Relaxed structures from a DFT study of interstitial Cu at the Frank partial of vacancy type in Si (Fd-3m)

They can include metastable forms and reference structures, such as a clean host or a free molecule. Learned potentials proposed many of the starting structures, and made any amorphous part.

The defect in the dipole's cell (CuSi616, charge -3), relaxed in r2SCAN:
617
Lattice="21.269 -20.057 -2.2998 19.0102 20.057 1.6686 0 0 15.3992" pbc="T T T"
Si 31.873 -7.053 -0.562
Si 34.042 -6.04 -0.592
Si 34.064 -3.651 -0.621
Si 29.594 -3.245 -0.626
Si 36.293 -2.783 -0.628
Si 22.996 -13.396 -0.36
Si 23.033 -11.046 -0.365
Si 29.724 -10.614 -0.449
Si 25.262 -10.186 -0.396
Si 25.299 -7.831 -0.397
Si 20.749 -7.298 -0.356
Si 27.486 -6.84 -0.439
Si 20.745 -4.989 -0.352
Si 27.511 -4.473 -0.425
Si 22.95 -4.215 -0.363
Si 18.601 -1.134 -0.366
Si 18.442 -17.275 -0.338
Si 20.712 -16.526 -0.346
Si 20.741 -14.177 -0.339
Si 16.179 -13.317 -0.299
Si 16.198 -10.953 -0.288
Si 18.483 -10.34 -0.326
Si 18.505 -8.02 -0.333
Si 14.018 -6.875 -0.286
Si 14.037 -4.542 -0.322
Si 16.345 -4.166 -0.341
Si 22.779 -1.93 -0.294
Si 11.758 -9.704 -0.189
Si 11.728 -7.322 -0.154
Si 24.894 -1.112 -0.225
Si 7.359 -6.048 -0.07
Si 24.896 1.158 -0.141
Si 7.39 -3.635 -0.033
Si 9.66 -2.886 -0.04
Si 2.82 -0.388 0.045
Si 27.199 1.392 0.016
Si 7.307 0.433 0.136
Si 9.543 -0.353 0.251
Si 30.783 0.32 1.074
Si 33.014 -0.431 1.177
Si 30.755 -3.906 1.32
Si 32.927 -2.865 1.298
Si 13.18 -1.363 1.281
Si 39.71 -0.38 1.304
Si 37.468 0.399 1.278
Si 32.894 3.665 1.349
Si 30.733 -6.326 1.367
Si 15.458 -1.133 1.436
Si 30.622 2.944 1.377
Si 32.914 6.079 1.404
Si 26.369 -13.273 1.538
Si 26.408 -10.9 1.524
Si 28.585 -9.898 1.483
Si 28.633 -7.514 1.476
Si 24.14 -7.152 1.537
Si 26.333 -3.878 1.527
Si 15.428 1.133 1.531
Si 28.544 7.415 1.524
Si 21.861 -17.29 1.577
Si 24.117 -16.498 1.571
Si 17.316 -14.12 1.616
Si 24.142 -14.138 1.562
Si 19.595 -13.424 1.59
Si 19.627 -11.084 1.593
Si 21.884 -10.323 1.565
Si 15.104 -10.091 1.645
Si 21.909 -7.989 1.564
Si 15.107 -7.746 1.633
Si 17.4 -7.241 1.595
Si 17.424 -4.942 1.584
Si 24.14 -4.822 1.552
Si 19.646 -4.227 1.576
Si 12.964 -3.65 1.601
Si 19.619 -1.919 1.566
Si 21.765 -1.151 1.627
Si 17.538 1.953 1.602
Si 26.266 6.917 1.619
Si 28.513 9.78 1.553
Si 24.081 10.979 1.62
Si 24.096 13.341 1.63
Si 12.829 -10.644 1.716
Si 26.091 -1.587 1.706
Si 21.726 1.151 1.669
Si 17.35 4.233 1.677
Si 23.953 4.19 1.658
Si 12.757 4.431 1.739
Si 26.256 4.582 1.65
Si 19.554 5.006 1.668
Si 19.541 7.314 1.675
Si 14.976 7.818 1.712
Si 21.782 8.038 1.655
Si 15.014 10.177 1.712
Si 21.798 10.358 1.651
Si 17.244 11.047 1.684
Si 17.281 13.399 1.68
Si 19.536 14.186 1.662
Si 19.567 16.535 1.668
Si 21.838 17.286 1.663
Si 8.409 -6.98 1.847
Si 10.657 -6.363 1.794
Si 10.659 -3.95 1.845
Si 23.875 1.915 1.764
Si 12.787 6.808 1.752
Si 10.559 10.604 1.764
Si 3.978 -3.556 1.914
Si 6.246 -2.804 1.908
Si 3.991 2.789 1.946
Si 10.684 3.142 1.934
Si 6.223 3.647 1.937
Si 6.24 6.036 1.91
Si 8.411 7.043 1.877
Si 6.192 -0.395 2.036
Si 27.698 0.125 2.008
Si 3.956 0.399 1.982
Si 10.559 0.678 2.233
Si 29.728 -0.678 2.929
Si 12.603 -0.114 3.148
Si 34.099 0.412 3.138
Si 34.061 -3.644 3.23
Si 29.597 -3.152 3.229
Si 36.292 -2.781 3.222
Si 36.332 -0.389 3.19
Si 31.874 -7.055 3.29
Si 34.041 -6.036 3.256
Si 34.029 2.824 3.264
Si 36.299 3.572 3.259
Si 29.622 4.003 3.342
Si 31.86 7.025 3.348
Si 29.724 -10.614 3.402
Si 27.494 -6.817 3.412
Si 27.53 -4.441 3.426
Si 16.458 -1.897 3.381
Si 29.61 6.42 3.407
Si 18.438 -17.273 3.51
Si 20.71 -16.525 3.504
Si 20.741 -14.176 3.511
Si 22.997 -13.393 3.49
Si 23.036 -11.042 3.485
Si 18.482 -10.343 3.523
Si 25.266 -10.177 3.454
Si 18.503 -8.023 3.516
Si 25.306 -7.819 3.454
Si 20.745 -7.303 3.494
Si 20.739 -4.995 3.498
Si 14.036 -4.543 3.527
Si 16.344 -4.167 3.508
Si 22.943 -4.224 3.487
Si 18.602 -1.134 3.481
Si 18.553 1.167 3.527
Si 14.219 1.591 3.451
Si 25.176 7.778 3.548
Si 25.173 10.123 3.54
Si 27.441 10.7 3.487
Si 16.179 -13.321 3.55
Si 16.197 -10.958 3.56
Si 14.017 -6.878 3.563
Si 22.767 -1.943 3.556
Si 24.877 -1.122 3.624
Si 20.7 1.934 3.585
Si 27.324 3.677 3.572
Si 13.96 3.877 3.639
Si 20.652 4.242 3.588
Si 16.151 4.826 3.613
Si 22.871 4.961 3.584
Si 16.145 7.155 3.629
Si 22.887 7.261 3.577
Si 18.375 7.997 3.604
Si 18.396 10.331 3.604
Si 13.873 10.898 3.643
Si 20.652 11.097 3.581
Si 13.913 13.272 3.631
Si 20.682 13.436 3.583
Si 16.137 14.143 3.607
Si 22.959 14.139 3.563
Si 16.164 16.505 3.598
Si 18.419 17.301 3.595
Si 11.757 -9.712 3.658
Si 11.727 -7.327 3.693
Si 24.85 1.146 3.719
Si 11.65 7.503 3.689
Si 11.699 9.888 3.682
Si 7.357 -6.041 3.783
Si 7.389 -3.631 3.82
Si 9.659 -2.883 3.81
Si 9.554 6.312 3.8
Si 2.82 -0.387 3.896
Si 0.576 0.391 3.869
Si 27.128 1.381 3.874
Si 7.359 2.865 3.866
Si 9.535 3.888 3.852
Si 7.306 0.434 3.986
Si 9.542 -0.352 4.102
Si 30.744 0.371 4.908
Si 32.978 -0.421 5.031
Si 32.924 -2.856 5.148
Si 13.181 -1.363 5.131
Si 37.464 0.4 5.128
Si 30.732 -6.318 5.212
Si 30.752 -3.893 5.157
Si 39.708 -0.379 5.154
Si 30.619 2.907 5.217
Si 32.886 3.657 5.208
Si 28.585 -9.895 5.332
Si 28.636 -7.509 5.324
Si 15.459 -1.134 5.285
Si 32.914 6.074 5.255
Si 21.86 -17.29 5.426
Si 24.116 -16.497 5.42
Si 24.142 -14.136 5.412
Si 19.593 -13.425 5.441
Si 26.369 -13.272 5.387
Si 19.626 -11.085 5.443
Si 26.409 -10.898 5.374
Si 21.884 -10.323 5.415
Si 21.909 -7.989 5.414
Si 17.398 -7.243 5.445
Si 24.14 -7.151 5.386
Si 17.421 -4.944 5.434
Si 24.14 -4.821 5.401
Si 19.642 -4.229 5.426
Si 26.333 -3.873 5.374
Si 19.614 -1.922 5.416
Si 15.432 1.132 5.378
Si 17.542 1.952 5.449
Si 28.552 7.372 5.353
Si 28.516 9.754 5.389
Si 17.314 -14.123 5.467
Si 15.104 -10.095 5.494
Si 15.106 -7.75 5.482
Si 12.964 -3.651 5.45
Si 21.758 -1.155 5.476
Si 21.704 1.148 5.525
Si 17.35 4.232 5.527
Si 23.95 4.184 5.508
Si 26.256 4.569 5.495
Si 19.554 5.005 5.517
Si 26.267 6.905 5.465
Si 19.541 7.313 5.524
Si 21.782 8.037 5.506
Si 21.798 10.357 5.501
Si 17.244 11.047 5.533
Si 24.08 10.98 5.471
Si 24.096 13.342 5.481
Si 17.281 13.399 5.53
Si 19.536 14.186 5.512
Si 19.567 16.536 5.518
Si 21.838 17.287 5.513
Si 12.83 -10.649 5.565
Si 10.658 -6.367 5.642
Si 26.083 -1.584 5.555
Si 23.846 1.911 5.622
Si 12.758 4.431 5.589
Si 12.788 6.808 5.601
Si 14.977 7.817 5.562
Si 15.015 10.176 5.562
Si 10.56 10.602 5.615
Si 8.411 -6.99 5.689
Si 10.659 -3.951 5.693
Si 8.411 7.043 5.727
Si 3.977 -3.555 5.763
Si 6.245 -2.801 5.758
Si 3.956 0.401 5.833
Si 3.99 2.79 5.796
Si 10.685 3.143 5.784
Si 6.223 3.647 5.787
Si 6.24 6.037 5.76
Si 6.192 -0.393 5.886
Si 27.695 0.126 5.855
Si 10.561 0.679 6.082
Si 29.732 -0.676 6.776
Si 36.325 -0.388 7.039
Si 12.606 -0.114 6.997
Si 34.089 0.408 6.984
Si 31.874 -7.053 7.135
Si 34.041 -6.035 7.105
Si 34.06 -3.642 7.077
Si 29.606 -3.146 7.074
Si 36.29 -2.781 7.072
Si 34.028 2.82 7.118
Si 36.297 3.57 7.112
Si 29.725 -10.613 7.25
Si 16.456 -1.898 7.232
Si 29.629 3.974 7.19
Si 29.616 6.397 7.25
Si 31.862 7.019 7.2
Si 22.997 -13.393 7.34
Si 23.036 -11.041 7.335
Si 25.267 -10.175 7.304
Si 25.308 -7.816 7.303
Si 20.744 -7.304 7.343
Si 27.497 -6.812 7.26
Si 20.738 -4.996 7.347
Si 27.533 -4.434 7.273
Si 22.942 -4.225 7.336
Si 18.6 -1.136 7.332
Si 14.223 1.591 7.3
Si 27.444 10.683 7.327
Si 18.438 -17.274 7.362
Si 20.71 -16.525 7.354
Si 20.74 -14.176 7.361
Si 16.177 -13.325 7.402
Si 16.196 -10.961 7.411
Si 18.48 -10.344 7.373
Si 18.501 -8.025 7.366
Si 14.016 -6.88 7.413
Si 14.035 -4.545 7.376
Si 16.342 -4.168 7.358
Si 22.763 -1.944 7.406
Si 18.545 1.166 7.381
Si 20.689 1.933 7.442
Si 27.325 3.672 7.42
Si 20.651 4.241 7.439
Si 22.871 4.957 7.434
Si 22.888 7.258 7.427
Si 25.177 7.771 7.395
Si 25.174 10.117 7.386
Si 20.651 11.097 7.43
Si 20.682 13.437 7.433
Si 22.958 14.14 7.412
Si 16.164 16.505 7.448
Si 18.419 17.301 7.444
Si 11.758 -9.716 7.508
Si 11.727 -7.33 7.542
Si 24.872 -1.125 7.474
Si 13.96 3.876 7.488
Si 16.152 4.825 7.463
Si 16.145 7.154 7.479
Si 11.651 7.501 7.539
Si 18.375 7.996 7.454
Si 11.7 9.886 7.532
Si 18.396 10.33 7.454
Si 13.873 10.898 7.492
Si 13.912 13.274 7.479
Si 16.137 14.144 7.457
Si 7.358 -6.046 7.626
Si 24.84 1.143 7.567
Si 7.39 -3.634 7.666
Si 9.66 -2.885 7.659
Si 2.819 -0.387 7.745
Si 0.576 0.391 7.718
Si 27.117 1.379 7.719
Si 7.36 2.865 7.715
Si 9.536 3.888 7.702
Si 9.554 6.311 7.65
Si 7.308 0.434 7.835
Si 9.544 -0.353 7.95
Si 30.739 0.36 8.758
Si 32.976 -0.427 8.883
Si 30.756 -3.9 9.002
Si 32.926 -2.862 8.999
Si 13.181 -1.363 8.98
Si 39.708 -0.379 9.002
Si 37.464 0.399 8.976
Si 30.734 -6.322 9.059
Si 15.459 -1.133 9.136
Si 30.617 2.887 9.075
Si 32.881 3.649 9.063
Si 32.912 6.067 9.11
Si 26.37 -13.272 9.237
Si 26.409 -10.898 9.223
Si 28.586 -9.896 9.18
Si 28.636 -7.51 9.171
Si 24.14 -7.151 9.235
Si 24.139 -4.822 9.25
Si 26.332 -3.876 9.221
Si 15.43 1.133 9.232
Si 28.553 7.359 9.201
Si 28.519 9.744 9.232
Si 21.861 -17.29 9.276
Si 24.117 -16.498 9.27
Si 17.313 -14.124 9.318
Si 24.143 -14.137 9.261
Si 19.592 -13.426 9.291
Si 19.626 -11.086 9.293
Si 21.883 -10.323 9.265
Si 15.103 -10.096 9.344
Si 21.908 -7.99 9.263
Si 15.106 -7.75 9.332
Si 17.398 -7.244 9.295
Si 17.421 -4.945 9.283
Si 19.642 -4.23 9.276
Si 12.964 -3.651 9.3
Si 19.614 -1.922 9.267
Si 21.759 -1.155 9.328
Si 17.539 1.953 9.304
Si 26.256 4.564 9.345
Si 26.266 6.9 9.314
Si 21.798 10.357 9.35
Si 24.08 10.979 9.318
Si 24.096 13.341 9.328
Si 12.829 -10.65 9.417
Si 26.08 -1.587 9.403
Si 21.703 1.147 9.377
Si 17.35 4.232 9.377
Si 23.951 4.18 9.358
Si 12.758 4.429 9.438
Si 19.554 5.005 9.368
Si 19.541 7.313 9.374
Si 14.977 7.816 9.411
Si 21.782 8.037 9.354
Si 15.015 10.176 9.411
Si 17.244 11.046 9.383
Si 17.281 13.398 9.379
Si 19.535 14.186 9.362
Si 19.567 16.536 9.367
Si 21.837 17.287 9.363
Si 8.411 -6.99 9.534
Si 10.658 -6.368 9.491
Si 10.659 -3.951 9.541
Si 23.847 1.908 9.475
Si 12.789 6.806 9.451
Si 10.561 10.603 9.461
Si 3.978 -3.557 9.612
Si 6.246 -2.805 9.607
Si 3.991 2.79 9.645
Si 10.685 3.142 9.633
Si 6.223 3.648 9.636
Si 6.24 6.037 9.609
Si 8.412 7.043 9.576
Si 6.193 -0.395 9.735
Si 27.69 0.124 9.696
Si 3.957 0.4 9.681
Si 10.56 0.678 9.931
Si 29.712 -0.704 10.612
Si 12.604 -0.116 10.848
Si 34.097 0.404 10.83
Si 34.063 -3.648 10.926
Si 29.598 -3.167 10.916
Si 36.292 -2.783 10.921
Si 36.33 -0.392 10.888
Si 31.875 -7.058 10.982
Si 34.042 -6.039 10.954
Si 34.028 2.813 10.968
Si 36.296 3.569 10.963
Si 29.619 3.977 11.036
Si 29.724 -10.615 11.099
Si 27.494 -6.822 11.108
Si 27.529 -4.448 11.12
Si 16.457 -1.896 11.082
Si 29.61 6.402 11.108
Si 31.858 7.017 11.051
Si 18.441 -17.275 11.21
Si 20.712 -16.526 11.203
Si 20.741 -14.176 11.21
Si 22.997 -13.394 11.189
Si 23.035 -11.043 11.185
Si 18.48 -10.343 11.224
Si 25.265 -10.179 11.154
Si 18.502 -8.024 11.216
Si 25.305 -7.821 11.152
Si 20.744 -7.304 11.193
Si 20.739 -4.996 11.197
Si 14.036 -4.543 11.226
Si 16.344 -4.167 11.208
Si 22.943 -4.226 11.186
Si 18.602 -1.135 11.184
Si 18.549 1.167 11.234
Si 14.219 1.591 11.151
Si 25.176 7.773 11.243
Si 25.173 10.119 11.234
Si 27.445 10.683 11.17
Si 16.175 -13.321 11.252
Si 16.195 -10.958 11.262
Si 14.019 -6.877 11.262
Si 22.764 -1.945 11.258
Si 24.875 -1.128 11.326
Si 20.694 1.935 11.296
Si 27.32 3.668 11.274
Si 13.959 3.876 11.339
Si 20.652 4.242 11.289
Si 16.151 4.826 11.313
Si 22.872 4.959 11.283
Si 16.145 7.155 11.329
Si 22.888 7.259 11.276
Si 18.375 7.996 11.304
Si 18.396 10.33 11.304
Si 13.873 10.898 11.341
Si 20.652 11.097 11.28
Si 13.912 13.272 11.327
Si 20.682 13.436 11.282
Si 16.137 14.143 11.306
Si 22.959 14.138 11.261
Si 16.164 16.504 11.296
Si 18.419 17.301 11.294
Si 11.759 -9.709 11.358
Si 11.729 -7.326 11.392
Si 24.849 1.14 11.417
Si 11.651 7.501 11.387
Si 11.7 9.886 11.379
Si 7.359 -6.05 11.476
Si 7.391 -3.637 11.515
Si 9.66 -2.887 11.509
Si 9.554 6.311 11.499
Si 2.82 -0.388 11.594
Si 0.576 0.391 11.567
Si 27.128 1.371 11.566
Si 7.359 2.864 11.565
Si 9.536 3.888 11.551
Si 7.307 0.433 11.685
Si 9.543 -0.353 11.799
Si 30.765 0.333 12.564
Si 32.999 -0.44 12.731
Si 30.76 -3.913 12.842
Si 32.931 -2.871 12.85
Si 13.181 -1.364 12.83
Si 37.467 0.398 12.824
Si 30.734 -6.331 12.907
Si 39.71 -0.38 12.852
Si 30.631 2.94 12.924
Si 32.898 3.66 12.916
Si 28.585 -9.899 13.03
Si 28.634 -7.515 13.021
Si 15.459 -1.134 12.986
Si 32.907 6.075 12.964
Si 28.546 7.391 13.044
Si 21.861 -17.291 13.126
Si 24.117 -16.499 13.12
Si 24.142 -14.138 13.111
Si 19.593 -13.425 13.14
Si 26.369 -13.274 13.086
Si 19.626 -11.086 13.142
Si 26.408 -10.901 13.073
Si 21.883 -10.324 13.115
Si 21.908 -7.991 13.113
Si 17.402 -7.239 13.145
Si 24.139 -7.155 13.085
Si 17.425 -4.94 13.134
Si 24.138 -4.825 13.1
Si 19.646 -4.226 13.126
Si 26.333 -3.886 13.069
Si 19.617 -1.919 13.118
Si 15.428 1.132 13.081
Si 28.518 9.761 13.08
Si 17.314 -14.122 13.167
Si 15.107 -10.086 13.195
Si 15.11 -7.742 13.183
Si 12.964 -3.651 13.15
Si 21.762 -1.151 13.178
Si 21.716 1.151 13.23
Si 17.538 1.953 13.154
Si 17.35 4.233 13.227
Si 23.954 4.188 13.208
Si 26.259 4.578 13.192
Si 19.553 5.006 13.218
Si 26.266 6.91 13.163
Si 19.541 7.314 13.224
Si 21.782 8.037 13.204
Si 21.798 10.357 13.2
Si 17.244 11.047 13.233
Si 24.081 10.978 13.168
Si 24.096 13.34 13.178
Si 17.28 13.399 13.229
Si 19.535 14.186 13.211
Si 19.567 16.536 13.216
Si 21.838 17.287 13.212
Si 12.832 -10.633 13.269
Si 10.658 -6.368 13.343
Si 26.084 -1.599 13.253
Si 23.863 1.914 13.325
Si 12.757 4.431 13.288
Si 12.788 6.808 13.301
Si 14.976 7.818 13.261
Si 15.014 10.177 13.261
Si 10.561 10.6 13.31
Si 8.411 -6.989 13.388
Si 10.66 -3.952 13.393
Si 8.412 7.042 13.425
Si 3.978 -3.557 13.462
Si 6.246 -2.806 13.456
Si 27.722 0.104 13.536
Si 3.957 0.399 13.531
Si 3.991 2.789 13.495
Si 10.684 3.142 13.483
Si 6.223 3.647 13.486
Si 6.24 6.036 13.459
Si 6.193 -0.396 13.584
Si 10.559 0.677 13.781
Si 29.753 -0.808 14.399
Si 36.336 -0.391 14.738
Si 12.603 -0.115 14.697
Si 34.105 0.41 14.673
Cu 29.813 1.599 14.714
Si 34.036 2.818 14.816
Si 36.303 3.571 14.812
Si 16.457 -1.896 14.932
Si 29.641 4.108 14.9
Si 31.865 7.041 14.902
Si 14.218 1.591 15.001
Si 29.598 6.51 14.978
Si 27.446 10.685 15.027
Si 18.549 1.167 15.082
Si 20.694 1.935 15.143
Si 27.342 3.722 15.126
Si 20.652 4.243 15.138
Si 22.872 4.961 15.132
Si 22.888 7.261 15.126
Si 25.177 7.775 15.095
Si 25.174 10.12 15.087
Si 20.652 11.097 15.13
Si 20.682 13.436 15.132
Si 22.96 14.138 15.111
Si 16.165 16.504 15.147
Si 18.419 17.301 15.144
Si 13.959 3.877 15.188
Si 16.151 4.827 15.162
Si 16.144 7.155 15.178
Si 11.65 7.503 15.238
Si 18.375 7.997 15.154
Si 11.699 9.889 15.231
Si 18.396 10.331 15.153
Si 13.873 10.898 15.191
Si 13.912 13.273 15.178
Si 16.137 14.143 15.157
Si 9.554 6.312 15.35
Si 0.576 0.39 15.417
Si 7.36 2.864 15.415
Si 9.535 3.888 15.401
